Relaxed structures from a DFT study of W substituting for Si at the Σ5 (310)[001] symmetric tilt grain boundary in fluorite NiSi2

They can include metastable forms and reference structures, such as a clean host or a free molecule. Learned potentials proposed many of the starting structures, and made any amorphous part.

A periodic cell (56 Ni, 111 Si and 1 W atoms), relaxed in r2SCAN with the first 26 atoms held:
168
Lattice="5.3861 8.5162 0 -5.3861 8.5162 0 0 0 24.5604" pbc="T T T"
Ni -2.555 5.174 0.981
Ni 2.831 5.174 0.981
Si -3.897 9 1.099
Si 1.489 9.001 1.099
Si -1.43 9.138 1.162
Si 3.956 9.138 1.162
Ni 0.074 2.162 1.95
Ni 0.074 10.678 1.95
Ni -0.148 6.167 22.592
Ni -0.148 14.683 22.592
Si -3.992 10.443 22.722
Si 1.394 10.443 22.722
Si -1.388 10.543 22.737
Si 3.998 10.544 22.737
Si -1.474 4.523 23.595
Si -1.474 13.039 23.595
Si 1.407 4.787 23.678
Ni -2.56 8.873 23.684
Ni 2.826 8.874 23.684
Si 1.407 13.303 23.678
Ni -4.142 7.049 24.383
Si -1.248 7.027 24.362
Ni 1.244 7.049 24.383
Si 4.138 7.027 24.362
Si 0.133 2.947 24.469
Si 0.133 11.463 24.469
Si 1.433 6.647 2.033
Si -3.948 6.651 2.032
Si -1.3 6.663 2.144
Si 4.084 6.667 2.141
Si -1.291 3.995 2.633
Si 1.467 4.001 2.642
Si -1.293 12.511 2.634
Si 1.469 12.517 2.641
Ni -2.603 8.319 3.026
Ni 2.773 8.317 3.025
Ni 0.083 5.724 3.662
Si -3.974 10.021 3.693
Si -1.245 10.029 3.721
Si 1.41 10.024 3.695
Si 4.138 10.026 3.718
Ni 0.085 14.243 3.65
Ni -2.615 11.731 4.507
Ni 2.777 11.732 4.508
Si -3.98 7.425 4.589
Si -1.241 7.447 4.636
Si 1.399 7.428 4.593
Si 4.142 7.44 4.627
Si -1.271 4.884 5.34
Si 1.43 4.88 5.336
Si -1.274 13.403 5.319
Si 1.434 13.402 5.32
Ni 0.097 0.626 5.433
Ni 0.097 9.157 5.453
Si -1.273 2.324 6.21
Si 1.452 2.325 6.217
Si -1.288 10.849 6.22
Si 1.466 10.85 6.223
Ni -2.626 6.573 6.273
Ni 2.76 6.569 6.269
Ni 0.083 4.017 7.026
Ni 0.08 12.557 7.002
Si -3.965 8.287 7.127
Si -1.275 8.29 7.125
Si 1.431 8.282 7.123
Si 4.124 8.28 7.107
Si -1.27 5.689 7.915
Si 1.406 5.699 7.918
Si -1.253 14.23 7.91
Si 1.394 14.239 7.919
Ni -2.609 9.968 7.951
Ni 2.825 9.963 7.95
Si 1.438 3.17 8.743
Si -1.251 11.685 8.709
Si 1.431 11.668 8.684
Si -1.224 3.16 8.758
Ni 0.044 7.4 8.773
Ni 0.043 15.951 8.79
Ni -2.64 4.819 9.565
Ni 2.804 4.84 9.56
Si 1.429 9.093 9.606
Si -3.981 9.151 9.68
Si -1.324 9.127 9.806
Si 4.109 9.174 9.843
Ni 0.133 10.852 10.307
Si 1.459 6.541 10.422
Si -1.458 6.619 10.397
Si 4.028 6.615 10.446
Ni 0.187 2.417 10.455
Si -4.023 6.521 10.467
Si -1.572 3.739 11.298
Si 1.617 4.042 11.323
Si 1.398 12.496 11.318
Ni -2.833 8.167 11.399
Ni 2.617 8.196 11.408
Si -1.349 12.231 11.43
Si -0.091 5.814 12.084
Ni -1.24 9.968 12.124
Si 1.213 9.969 12.092
Ni 4.174 9.954 12.143
Si -0.116 14.111 12.212
Si -4.033 10.047 12.378
W -0.016 3.605 13.18
Ni 2.523 11.811 13.248
Ni -2.696 11.881 13.293
Si 1.465 7.859 13.445
Si -1.503 8 13.372
Si 3.927 7.988 13.401
Si -3.952 7.909 13.478
Ni -0.051 6.333 14.214
Si -1.439 10.356 14.342
Ni -0.055 14.837 14.259
Si 1.284 10.338 14.43
Si 3.947 10.303 14.354
Si 1.29 13.015 14.919
Si 1.439 4.428 15.014
Si -1.551 4.549 14.956
Si -1.405 12.991 14.957
Ni -2.716 8.682 15.288
Ni 2.602 8.693 15.313
Ni -0.116 2.814 15.926
Si -1.382 7.002 15.963
Si 1.248 6.975 15.991
Si 3.994 7.013 15.98
Si -4.123 7.054 15.996
Ni -0.045 11.294 15.965
Ni -2.769 5.314 16.785
Ni 2.633 5.306 16.797
Si -4.127 9.622 16.777
Si -1.412 9.607 16.86
Si 1.26 9.581 16.921
Si 4.007 9.618 16.852
Si -1.418 3.632 17.602
Si 1.265 3.615 17.582
Si -1.419 12.145 17.605
Si 1.299 12.148 17.617
Ni -0.085 7.878 17.714
Ni -0.09 16.419 17.71
Si -1.448 6.189 18.492
Si 1.289 6.184 18.494
Ni -2.76 10.477 18.534
Si -1.438 14.721 18.5
Si 1.276 14.725 18.487
Ni 2.644 10.464 18.553
Ni -0.072 4.49 19.281
Ni -0.07 13.011 19.273
Si -4.115 8.779 19.351
Si -1.421 8.768 19.381
Si 1.274 8.759 19.388
Si 3.977 8.762 19.399
Si -1.39 2.819 20.198
Si 1.274 2.826 20.19
Ni -2.801 7.084 20.197
Ni 2.591 7.075 20.208
Si -1.399 11.338 20.19
Si 1.274 11.345 20.192
Si -1.438 5.364 20.965
Si 1.251 5.351 20.996
Ni -0.04 9.64 21.048
Si -1.436 13.873 20.97
Si 1.253 13.874 20.995
Ni -0.03 1.12 21.054
Ni -2.77 12.216 21.837
Ni 2.616 12.219 21.835
Si -1.418 7.944 21.873
Si 3.973 7.944 21.878
Si -4.074 7.908 22.08
Si 1.311 7.906 22.082

A periodic cell (56 Ni, 111 Si and 1 W atoms), relaxed in r2SCAN with the first 26 atoms held:
168
Lattice="5.3861 8.5162 0 -5.3861 8.5162 0 0 0 24.5604" pbc="T T T"
Ni -2.555 5.174 0.981
Ni 2.831 5.174 0.981
Si -3.897 9 1.099
Si 1.489 9.001 1.099
Si -1.43 9.138 1.162
Si 3.956 9.138 1.162
Ni 0.074 2.162 1.95
Ni 0.074 10.678 1.95
Ni -0.148 6.167 22.592
Ni -0.148 14.683 22.592
Si -3.992 10.443 22.722
Si 1.394 10.443 22.722
Si -1.388 10.543 22.737
Si 3.998 10.544 22.737
Si -1.474 4.523 23.595
Si -1.474 13.039 23.595
Si 1.407 4.787 23.678
Ni -2.56 8.873 23.684
Ni 2.826 8.874 23.684
Si 1.407 13.303 23.678
Ni -4.142 7.049 24.383
Si -1.248 7.027 24.362
Ni 1.244 7.049 24.383
Si 4.138 7.027 24.362
Si 0.133 2.947 24.469
Si 0.133 11.463 24.469
Si -3.935 6.652 2.033
Si 1.45 6.654 2.033
Si -1.281 6.655 2.142
Si 4.108 6.654 2.143
Si -1.273 3.995 2.627
Si 1.49 3.995 2.646
Si -1.272 12.515 2.636
Si 1.49 12.515 2.638
Ni -2.587 8.312 3.024
Ni 2.801 8.316 3.02
Ni 0.111 5.711 3.65
Si -3.943 10.032 3.69
Si -1.222 10.017 3.723
Si 1.443 10.029 3.685
Si 4.166 10.021 3.722
Ni 0.119 14.236 3.663
Ni -2.567 11.732 4.517
Ni 2.814 11.738 4.499
Si -3.942 7.418 4.598
Si -1.201 7.438 4.622
Si 1.442 7.407 4.585
Si 4.184 7.449 4.619
Si -1.218 4.88 5.346
Si 1.473 4.884 5.331
Si -1.215 13.394 5.344
Si 1.488 13.404 5.337
Ni 0.141 0.641 5.43
Ni 0.142 9.138 5.427
Si -1.219 2.349 6.212
Si 1.502 10.843 6.202
Si -3.882 10.858 6.241
Si -1.21 10.853 6.215
Ni -2.553 6.57 6.284
Ni 2.816 6.562 6.258
Ni 0.143 4.037 7.026
Ni 0.165 12.541 7.037
Si -3.88 8.305 7.082
Si -1.204 8.288 7.113
Si 1.492 8.279 7.1
Si 4.169 8.285 7.094
Ni -2.517 9.99 7.923
Ni 2.845 9.984 7.9
Si -1.21 14.206 7.91
Si 1.52 14.197 7.944
Si -1.181 5.708 7.958
Si 1.486 5.702 7.955
Ni 0.146 15.916 8.704
Si -1.158 3.152 8.765
Si 1.498 3.193 8.802
Ni 0.146 7.421 8.756
Si -1.206 11.714 8.755
Si 1.531 11.693 8.753
Ni -2.465 4.825 9.648
Ni 2.852 4.891 9.603
Si -3.876 9.079 9.574
Si 1.492 9.124 9.591
Si -1.22 9.104 9.733
Si 4.129 9.139 9.741
Ni 0.154 2.242 10.334
Si 4.189 6.702 10.334
Si -3.878 6.535 10.403
Ni 0.186 10.869 10.352
Si 1.38 6.495 10.525
Si -1.132 6.508 10.564
Ni -2.623 8.106 11.337
Ni 2.66 8.271 11.348
Si 1.664 12.354 11.346
Si -1.5 12.122 11.355
Si -1.11 3.758 11.543
Si -3.642 10.23 11.833
Si 1.091 9.821 12.149
Ni -1.284 9.992 12.104
Si 0.243 14.02 12.153
W 3.121 5.751 12.269
Ni -0.399 1.113 12.532
Si 0.681 5.052 12.576
Si -4.123 7.965 13.231
Si -1.526 7.966 13.346
Ni 2.712 11.951 13.324
Si 1.508 7.569 13.392
Si 3.894 7.91 13.437
Ni -2.964 11.938 13.355
Ni -0.109 14.749 14.21
Si 1.087 1.84 14.279
Ni -0.164 6.316 14.309
Si -1.541 10.389 14.302
Si 1.342 10.441 14.382
Si 3.919 10.384 14.353
Si -1.567 13.04 14.877
Si 1.264 12.995 14.938
Si -1.504 4.524 14.993
Si 1.159 4.465 15.057
Ni -2.926 8.708 15.192
Ni 2.583 8.698 15.264
Ni -0.143 11.288 15.892
Ni -0.144 2.781 16.015
Si -4.208 6.993 15.952
Si -1.523 7.04 15.965
Si 1.187 7.032 16.003
Si 3.952 7.008 15.966
Ni -2.852 5.309 16.803
Ni 2.579 5.308 16.765
Si -1.495 9.592 16.785
Si -4.189 9.59 16.872
Si 1.195 9.576 16.86
Si 3.93 9.59 16.869
Si -1.499 3.645 17.635
Si 1.248 3.622 17.635
Si -1.462 12.147 17.594
Si 1.204 12.139 17.587
Ni -0.172 7.909 17.694
Ni -0.13 16.395 17.704
Si -1.504 6.195 18.488
Si 1.232 6.212 18.47
Si 3.9 6.185 18.491
Ni -2.78 10.454 18.524
Ni 2.564 10.46 18.527
Si 1.233 14.714 18.506
Ni -0.109 4.504 19.279
Ni -0.117 12.999 19.283
Si -4.146 8.754 19.367
Si -1.449 8.771 19.403
Si 1.215 8.759 19.372
Si 3.933 8.767 19.384
Si -1.433 2.819 20.181
Si 1.25 2.833 20.185
Ni -2.825 7.082 20.213
Ni 2.552 7.081 20.191
Si -1.425 11.32 20.19
Si 1.239 11.344 20.198
Ni -0.057 1.126 21.039
Si 1.23 5.35 20.993
Si -1.456 5.368 20.975
Si -1.461 13.883 20.971
Si 1.23 13.863 20.989
Ni -0.055 9.636 21.064
Ni -2.784 12.215 21.832
Ni 2.604 12.217 21.834
Si -1.43 7.937 21.877
Si 3.954 7.94 21.869
Si -4.087 7.914 22.086
Si 1.299 7.911 22.084

A periodic cell (56 Ni and 112 Si atoms), relaxed in r2SCAN with the first 26 atoms held:
168
Lattice="5.3861 8.5162 0 -5.3861 8.5162 0 0 0 24.5604" pbc="T T T"
Ni -2.555 5.174 0.981
Ni 2.831 5.174 0.981
Si -3.897 9 1.099
Si 1.489 9.001 1.099
Si -1.43 9.138 1.162
Si 3.956 9.138 1.162
Ni 0.074 2.162 1.95
Ni 0.074 10.678 1.95
Ni -0.148 6.167 22.592
Ni -0.148 14.683 22.592
Si -3.992 10.443 22.722
Si 1.394 10.443 22.722
Si -1.388 10.543 22.737
Si 3.998 10.544 22.737
Si -1.474 4.523 23.595
Si -1.474 13.039 23.595
Si 1.407 4.787 23.678
Ni -2.56 8.873 23.684
Ni 2.826 8.874 23.684
Si 1.407 13.303 23.678
Ni -4.142 7.049 24.383
Si -1.248 7.027 24.362
Ni 1.244 7.049 24.383
Si 4.138 7.027 24.362
Si 0.133 2.947 24.469
Si 0.133 11.463 24.469
Si -3.946 6.648 2.028
Si 1.437 6.645 2.029
Si -1.293 6.657 2.139
Si 4.094 6.659 2.138
Si -1.283 3.988 2.618
Si 1.471 3.992 2.637
Si -1.291 12.507 2.634
Si 1.478 12.512 2.631
Ni -2.604 8.308 3.02
Ni 2.783 8.311 3.013
Ni 0.092 5.701 3.644
Si -3.968 10.014 3.691
Si -1.247 10.017 3.713
Si 1.421 10.012 3.681
Si 4.153 10.009 3.714
Ni 0.097 14.234 3.653
Ni -2.613 11.721 4.504
Ni 2.8 11.718 4.475
Si -3.964 7.41 4.588
Si -1.23 7.419 4.615
Si 1.407 7.406 4.569
Si 4.153 7.436 4.611
Si -1.25 4.86 5.33
Si 1.434 4.867 5.333
Si -1.268 13.39 5.313
Si 1.468 13.38 5.303
Ni 0.112 0.614 5.432
Ni 0.1 9.118 5.414
Si -1.255 2.325 6.202
Si 1.463 2.322 6.239
Ni 2.761 6.564 6.235
Si -1.27 10.815 6.193
Si 1.473 10.816 6.168
Ni -2.586 6.546 6.262
Ni 0.115 12.499 6.942
Ni 0.093 4.01 7.019
Si -3.932 8.255 7.091
Si -1.239 8.259 7.113
Si 1.437 8.265 7.102
Si 4.119 8.261 7.09
Si -1.226 14.177 7.836
Si -1.224 5.688 7.944
Si 1.43 5.679 7.933
Ni -2.578 9.941 7.915
Ni 2.804 9.967 7.883
Si 1.411 14.184 7.875
Si -1.223 11.659 8.678
Si 1.465 11.679 8.678
Ni 0.062 15.871 8.708
Si -1.241 3.162 8.767
Si 1.45 3.162 8.798
Ni 0.098 7.403 8.782
Ni 2.869 4.833 9.475
Ni -2.619 4.859 9.545
Si -4.001 9.086 9.559
Si 1.489 9.066 9.609
Si 4.112 9.079 9.699
Si -1.292 9.133 9.757
Ni 0.073 2.241 10.336
Ni 0.179 10.832 10.288
Si -3.955 6.565 10.41
Si -1.396 6.649 10.44
Si 1.508 6.435 10.48
Si 4.064 6.534 10.454
Si -1.472 12.304 11.292
Si 1.632 12.366 11.283
Ni -2.817 8.25 11.36
Ni 2.726 8.258 11.386
Si -1.244 3.669 11.495
Si -3.633 10.494 11.817
Si -0.064 5.624 12.076
Si 1.125 9.925 12.106
Ni -1.299 10.081 12.075
Si 0.176 13.993 12.145
Ni -0.268 1.115 12.589
Si 3.245 5.641 12.962
Si -4.122 7.983 13.322
Si -1.575 8.053 13.322
Ni 2.607 11.919 13.312
Si 1.534 7.762 13.414
Ni -2.722 11.995 13.411
Si 3.918 8.012 13.511
Ni -0.128 6.39 14.186
Ni -0.125 14.759 14.227
Si 1.174 1.929 14.276
Si -1.426 10.376 14.322
Si 3.948 10.447 14.343
Si 1.332 10.376 14.405
Si -1.47 4.562 14.911
Si 1.218 4.543 14.962
Si 1.285 13.002 14.966
Si -1.412 12.948 15.109
Ni -2.878 8.761 15.219
Ni 2.624 8.727 15.309
Si -1.465 7.062 15.926
Ni -0.106 2.842 15.976
Si -4.169 7.027 15.951
Si 1.218 7.023 15.974
Si 3.982 7.035 16.014
Ni -0.057 11.249 15.978
Ni -2.796 5.337 16.777
Ni 2.607 5.323 16.792
Si -1.456 9.585 16.83
Si -4.163 9.637 16.867
Si 1.256 9.573 16.919
Si 3.983 9.643 16.875
Si 1.267 3.649 17.627
Si -1.453 3.669 17.627
Si -1.436 12.146 17.629
Si 1.284 12.154 17.617
Ni -0.13 7.888 17.693
Ni -0.09 16.428 17.711
Si -1.475 6.202 18.491
Si 1.261 6.21 18.49
Si 3.926 6.217 18.506
Ni -2.764 10.474 18.538
Si 1.272 14.735 18.492
Ni 2.628 10.479 18.559
Ni -0.089 4.509 19.291
Ni -0.085 13.023 19.273
Si -4.121 8.772 19.38
Si -1.429 8.769 19.389
Si 1.248 8.769 19.376
Si 3.967 8.776 19.401
Si -1.4 2.828 20.206
Si 1.263 2.838 20.191
Ni -2.806 7.09 20.215
Ni 2.573 7.094 20.206
Si -1.404 11.341 20.197
Si 1.262 11.355 20.198
Si -1.448 5.37 20.975
Si 1.246 5.362 20.997
Si -1.448 13.886 20.97
Si 1.247 13.876 20.994
Ni -0.035 1.128 21.056
Ni -0.045 9.644 21.051
Ni -2.776 12.221 21.835
Ni 2.609 12.222 21.84
Si -1.418 7.946 21.878
Si 3.968 7.948 21.877
Si -4.077 7.91 22.087
Si 1.305 7.912 22.087

A periodic cell (56 Ni, 111 Si and 1 W atoms), relaxed in r2SCAN with the first 26 atoms held:
168
Lattice="5.3861 8.5162 0 -5.3861 8.5162 0 0 0 24.5604" pbc="T T T"
Ni -2.555 5.174 0.981
Ni 2.831 5.174 0.981
Si -3.897 9 1.099
Si 1.489 9.001 1.099
Si -1.43 9.138 1.162
Si 3.956 9.138 1.162
Ni 0.074 2.162 1.95
Ni 0.074 10.678 1.95
Ni -0.148 6.167 22.592
Ni -0.148 14.683 22.592
Si -3.992 10.443 22.722
Si 1.394 10.443 22.722
Si -1.388 10.543 22.737
Si 3.998 10.544 22.737
Si -1.474 4.523 23.595
Si -1.474 13.039 23.595
Si 1.407 4.787 23.678
Ni -2.56 8.873 23.684
Ni 2.826 8.874 23.684
Si 1.407 13.303 23.678
Ni -4.142 7.049 24.383
Si -1.248 7.027 24.362
Ni 1.244 7.049 24.383
Si 4.138 7.027 24.362
Si 0.133 2.947 24.469
Si 0.133 11.463 24.469
Si -3.95 6.647 2.031
Si 1.434 6.645 2.031
Si -1.296 6.66 2.142
Si 4.088 6.661 2.141
Si -1.292 3.99 2.633
Si 1.469 3.994 2.642
Si -1.293 12.504 2.635
Si 1.472 12.511 2.639
Ni -2.605 8.311 3.021
Ni 2.778 8.308 3.028
Ni 0.088 14.232 3.65
Ni 0.087 5.716 3.655
Si -3.974 10.01 3.695
Si -1.243 10.015 3.72
Si 1.41 10.012 3.692
Si 4.144 10.014 3.721
Ni -2.612 11.714 4.506
Ni 2.776 11.719 4.507
Si -3.975 7.413 4.591
Si -1.243 7.433 4.63
Si 1.407 7.409 4.595
Si 4.147 7.425 4.631
Si -1.267 4.871 5.327
Si 1.434 4.862 5.327
Si -1.269 13.382 5.318
Si 1.433 13.387 5.321
Ni 0.104 0.608 5.439
Ni 0.096 9.134 5.443
Si -1.271 2.305 6.206
Si -3.925 10.817 6.224
Si -1.288 10.821 6.223
Si 1.463 10.826 6.215
Ni 2.77 6.541 6.272
Ni -2.623 6.555 6.266
Ni 0.088 4 7.004
Ni 0.077 12.53 6.998
Si -3.96 8.269 7.15
Si -1.269 8.265 7.124
Si 1.434 8.254 7.109
Si 4.134 8.252 7.113
Si -1.261 5.669 7.902
Si 1.421 5.656 7.922
Ni 2.819 9.932 7.929
Si -1.257 14.191 7.924
Si 1.393 14.216 7.905
Ni -2.598 9.936 7.958
Si -1.232 3.141 8.726
Si 1.425 3.123 8.746
Si -1.239 11.644 8.723
Si 1.442 11.647 8.669
Ni 0.063 7.367 8.76
Ni 0.051 15.911 8.789
Ni -2.638 4.807 9.541
Ni 2.799 4.778 9.582
Si 1.435 9.05 9.591
Si -3.979 9.14 9.764
Si -1.308 9.106 9.831
Si 4.123 9.142 9.823
Ni 0.17 10.832 10.308
Ni 0.113 2.405 10.408
Si 1.475 6.481 10.413
Si -1.427 6.58 10.379
Si 4.042 6.561 10.44
Si -4.003 6.52 10.468
Si -1.557 3.77 11.29
Si 1.407 12.52 11.3
Si 1.612 3.874 11.351
Ni -2.743 8.109 11.407
Ni 2.652 8.122 11.381
Si -1.334 12.184 11.442
Si 1.44 10.024 12.008
Ni 3.885 10.094 12.037
Si -0.049 5.798 12.077
Ni -1.03 9.909 12.185
Si -0.115 14.087 12.22
W -0.041 3.619 13.243
Ni 2.507 11.896 13.296
Ni -2.66 11.973 13.347
Si 1.438 7.882 13.395
Si -4 7.972 13.359
Si -1.511 7.996 13.39
Si 3.924 8.023 13.37
Si -4.039 10.243 14.114
Ni -0.05 6.349 14.209
Si 3.901 10.305 14.291
Si -1.432 10.384 14.333
Ni -0.057 14.881 14.253
Si 1.203 10.368 14.36
Si 1.262 13.046 14.931
Si -1.563 4.574 14.963
Si 1.441 4.571 15.009
Si -1.398 13.059 14.981
Ni -2.733 8.73 15.307
Ni 2.556 8.732 15.277
Ni -0.058 2.757 15.883
Si -1.39 7.03 15.949
Si 1.242 7.013 15.99
Si -4.12 7.058 15.971
Si 3.973 7.052 15.963
Ni -0.07 11.327 15.973
Ni -2.761 5.333 16.772
Ni 2.628 5.344 16.819
Si -4.124 9.621 16.838
Si 3.98 9.626 16.827
Si -1.405 9.636 16.874
Si 1.249 9.617 16.905
Si -1.403 3.639 17.564
Si 1.273 3.636 17.577
Si -1.429 12.175 17.619
Si 1.298 12.17 17.612
Ni -0.095 7.903 17.701
Ni -0.095 16.435 17.694
Si -1.449 6.207 18.49
Si 1.277 6.215 18.501
Ni -2.764 10.492 18.541
Ni 2.65 10.486 18.534
Si -1.438 14.744 18.509
Si 1.277 14.741 18.476
Ni -0.076 4.497 19.261
Ni -0.066 13.029 19.273
Si -4.121 8.784 19.367
Si -1.425 8.779 19.383
Si 1.274 8.778 19.375
Si 3.974 8.779 19.392
Si -1.39 2.828 20.195
Si 1.266 2.838 20.193
Ni -2.804 7.094 20.197
Ni 2.587 7.096 20.21
Si -1.396 11.353 20.192
Si 1.278 11.357 20.186
Si -1.44 5.368 20.96
Si 1.25 5.359 20.99
Ni -0.037 9.65 21.041
Si -1.439 13.885 20.97
Si 1.256 13.881 20.997
Ni -0.035 1.126 21.055
Ni -2.773 12.223 21.836
Ni 2.617 12.222 21.835
Si -1.415 7.949 21.873
Si 3.973 7.949 21.88
Si -4.076 7.91 22.083
Si 1.309 7.912 22.085

A periodic cell (56 Ni, 111 Si and 1 W atoms), relaxed in r2SCAN with the first 26 atoms held:
168
Lattice="5.3861 8.5162 0 -5.3861 8.5162 0 0 0 24.5604" pbc="T T T"
Ni -2.555 5.174 0.981
Ni 2.831 5.174 0.981
Si -3.897 9 1.099
Si 1.489 9.001 1.099
Si -1.43 9.138 1.162
Si 3.956 9.138 1.162
Ni 0.074 2.162 1.95
Ni 0.074 10.678 1.95
Ni -0.148 6.167 22.592
Ni -0.148 14.683 22.592
Si -3.992 10.443 22.722
Si 1.394 10.443 22.722
Si -1.388 10.543 22.737
Si 3.998 10.544 22.737
Si -1.474 4.523 23.595
Si -1.474 13.039 23.595
Si 1.407 4.787 23.678
Ni -2.56 8.873 23.684
Ni 2.826 8.874 23.684
Si 1.407 13.303 23.678
Ni -4.142 7.049 24.383
Si -1.248 7.027 24.362
Ni 1.244 7.049 24.383
Si 4.138 7.027 24.362
Si 0.133 2.947 24.469
Si 0.133 11.463 24.469
Si -3.948 6.646 2.033
Si 1.43 6.637 2.027
Si -1.297 6.658 2.141
Si 4.096 6.653 2.136
Si -1.296 3.981 2.628
Si 1.47 3.99 2.627
Si -1.293 12.504 2.622
Si 1.472 12.507 2.635
Ni -2.61 8.304 3.024
Ni 2.78 8.296 3.014
Ni 0.081 5.694 3.646
Ni 0.093 14.223 3.644
Si -3.979 9.999 3.695
Si -1.244 10.003 3.712
Si 1.416 9.996 3.678
Si 4.142 9.997 3.717
Ni -2.61 11.713 4.474
Ni 2.771 11.7 4.492
Si -3.978 7.412 4.61
Si -1.243 7.412 4.621
Si 1.408 7.386 4.573
Si 4.146 7.412 4.618
Si -1.273 4.847 5.32
Si 1.426 4.836 5.315
Si -1.265 13.368 5.304
Si 1.438 13.374 5.306
Ni 0.09 0.591 5.431
Ni 0.107 9.106 5.415
Si -1.278 2.284 6.2
Ni -2.622 6.531 6.243
Ni 2.765 6.52 6.238
Si -3.917 10.794 6.207
Si -1.266 10.817 6.177
Si 1.449 10.81 6.194
Ni 0.079 3.97 6.993
Ni 0.09 12.518 6.976
Si -1.28 8.239 7.106
Si 1.435 8.231 7.09
Si 4.13 8.229 7.12
Si -3.966 8.262 7.212
Si 1.401 5.627 7.88
Si -1.25 5.66 7.871
Ni -2.541 9.948 7.857
Ni 2.787 9.928 7.904
Si -1.3 14.136 7.902
Si 1.408 14.197 7.898
Si 1.406 2.984 8.725
Si -1.198 3.077 8.736
Ni 0.073 7.352 8.723
Si -1.256 11.633 8.7
Si 1.449 11.658 8.669
Ni -0.025 15.806 8.784
Ni 2.696 4.728 9.537
Ni -2.552 4.775 9.523
Si 1.373 9.069 9.579
Si 4.036 9.14 9.727
Si -1.362 9.126 9.763
Si -3.804 6.513 10.326
Ni 0.169 10.877 10.315
Ni 0.119 2.246 10.418
Si 1.331 6.444 10.433
Si 3.846 6.433 10.37
Si -1.289 6.536 10.402
Si 1.434 3.92 11.309
Si -1.436 12.29 11.341
Si 1.541 12.508 11.272
Si -1.389 3.739 11.384
Ni 2.507 8.107 11.366
Ni -2.584 8.039 11.451
W -0.02 16.461 11.547
Si -3.742 10.004 11.918
Si 1.356 10.059 12.037
Ni -1.325 10.068 12.057
Ni 3.836 10.078 12.086
Si -0.081 5.535 12.222
Si -0.01 13.987 12.178
Ni -2.803 11.893 13.274
Ni 2.572 11.901 13.303
Si 1.36 7.939 13.437
Si -1.405 8.072 13.418
Si 3.773 8.079 13.432
Si -3.827 7.888 13.486
Ni -0.064 14.882 14.196
Ni -0.05 6.34 14.261
Si -4.114 10.373 14.334
Si -1.409 10.409 14.306
Si 3.969 10.429 14.319
Si 1.262 10.381 14.395
Si -1.457 4.537 14.935
Si 1.32 4.526 14.923
Si -1.461 13.069 14.898
Si 1.298 13.073 14.905
Ni -2.769 8.767 15.312
Ni 2.611 8.756 15.306
Ni -0.062 2.82 15.935
Ni -0.078 11.354 15.932
Si -4.131 7.039 15.97
Si -1.407 7.042 15.973
Si 1.266 7.028 16.002
Si 3.984 7.034 15.954
Ni -2.776 5.335 16.777
Ni 2.631 5.327 16.785
Si -4.134 9.632 16.898
Si 1.246 9.637 16.907
Si 3.995 9.643 16.866
Si -1.4 9.657 16.875
Si -1.427 3.665 17.594
Si 1.29 3.657 17.606
Si -1.423 12.178 17.613
Si 1.281 12.176 17.608
Ni -0.091 7.927 17.704
Ni -0.089 16.422 17.695
Si -1.453 6.223 18.486
Si 1.283 6.221 18.482
Ni 2.637 10.492 18.543
Si -1.443 14.728 18.494
Si 1.28 14.733 18.489
Ni -2.757 10.493 18.555
Ni -0.078 4.52 19.267
Ni -0.071 13.025 19.284
Si -4.118 8.778 19.377
Si -1.42 8.782 19.396
Si 1.273 8.782 19.387
Si 3.971 8.778 19.386
Si -1.393 2.84 20.195
Si 1.265 2.849 20.194
Ni -2.8 7.095 20.205
Ni 2.589 7.093 20.201
Si -1.395 11.354 20.202
Si 1.274 11.36 20.195
Ni -0.038 1.133 21.05
Si -1.442 5.372 20.966
Si 1.252 5.364 20.993
Si -1.44 13.886 20.968
Si 1.254 13.88 20.997
Ni -0.036 9.65 21.053
Ni -2.774 12.224 21.839
Ni 2.617 12.223 21.839
Si -1.414 7.949 21.877
Si 3.973 7.951 21.876
Si -4.077 7.912 22.084
Si 1.31 7.91 22.083
